{"formula": "Be2TeO", "sg": "P-4m2", "xc": "LDA", "remark": "doubtful: it includes the strain energy of another functional's geometry", "excess enthalpy over a mechanical mixture of F-43m BeTe and F-43m BeO [meV atom⁻¹]": 699.8}